Formula & Space group & Method & Imaginary part of the interband dielectric function averaged over 800–2500 nm & Spectrally averaged (700–1350 nm) volume-normalised absorption of a small nanosphere in water [μm² per μm³] & Spectrally averaged (400–700 nm) volume-normalised absorption of a small nanosphere in water [μm² per μm³] \\
\hline
cubic Ta8CN7 & Fm-3m & r²SCAN & 71.7 & 0.89 & 11.2 \\
tetragonal Zr5VSb2 & I4/mcm & r²SCAN & 35.6 & 4.8 & 15.0 \\
cubic Sc4Os7Ge6 & Im-3m & r²SCAN & 24.1 & 5.1 & 10.2 \\
hexagonal Ti3AsN2 & P63/mmc & r²SCAN & 52.8 & 3.3 & 21.1 \\
orthorhombic ErWC2 & Pnma & r²SCAN & 25.4 & 7.0 & 13.4 \\
orthorhombic LaPd6Cu6 & Immm & r²SCAN & 36.5 & 5.5 & 16.0 \\
monoclinic Pd16B3 & C2/c & r²SCAN & 33.5 & 4.9 & 20.1 \\
trigonal Zr6CN2 & P-31m & r²SCAN & 22.8 & 6.3 & 16.3 \\
cubic Nb6RhPd & Pm-3 & r²SCAN & 73.3 & 2.7 & 9.6 \\
cubic LiY4Al3 & Im-3m & r²SCAN & 14.3 & 3.9 & 15.1 \\
monoclinic Sc3PdGa3 & C2/m & r²SCAN & 39.7 & 5.9 & 21.8 \\
La2Te & R-3m & r²SCAN & 27.2 & 7.4 & 24.6 \\
trigonal Fe2Co3Si & P-3m1 & r²SCAN & 12.1 & 6.4 & 12.8 \\
orthorhombic FeCoB & Fmmm & r²SCAN & 41.6 & 4.5 & 12.9 \\
tetragonal BaNb7O9 & P4/mmm & r²SCAN & 17.9 & 6.2 & 18.6 \\
cubic Ni20Zn3B6 & Fm-3m & r²SCAN & 63.3 & 4.1 & 19.7 \\
CrB-type LaGa & Cmcm & r²SCAN & 30.9 & 5.7 & 17.6 \\
hexagonal ZrTaB4 & P6/mmm & r²SCAN & 26.4 & 4.5 & 19.3 \\
monoclinic TaVC & P2/m & r2SCAN+rVV10 & 38.6 & 4.9 & 12.1 \\
rhombohedral ZrTaC2 & R-3m & r²SCAN & 14.2 & 12.4 & 14.6 \\
SrRh6Si4 & P-6m2 & r²SCAN & 30.2 & 4.4 & 14.8 \\
NbV2O7 & Pa-3 & r²SCAN & 3.5 & 14.1 & 1.8 \\
BaPd2In3 & P6/mmm & r²SCAN & 24.6 & 4.9 & 31.5 \\
tetragonal La4Cu5Sb8 & P4mm & r²SCAN & 14.2 & 5.9 & 13.3 \\